| compound | system | theory | remark | activation barrier from the adsorbed reactant [eV] | energy of the transition state relative to the gas-phase reactant [eV] |
|---|---|---|---|---|---|
| reaction Rh(hfac)(CO)2* → Rh(CF3C(O)CC(CF3)O)(CO)2* + H* on Rh(211) precovered with 1.1 hfac per nm² | 1.78 nm² cell, hfac: hexafluoroacetylacetonate | r²SCAN+rVV10//rev-vdW-DF2 | the same calculation in rev-vdW-DF2 missed its lab check on clean surfaces' barriers; a lower path, on which other bonds change too, may exist; the slab's lower magnetic state isn't used | 1.85 | -2.49 |